Computed values

When Zr2CoSb (P21/m, monoclinic) is calculated with r2SCAN meta-GGA, the first-neighbor distance r(Co–Sb) is 2.63 Å and the first-neighbor distance r(Zr–Co) is 2.65 Å.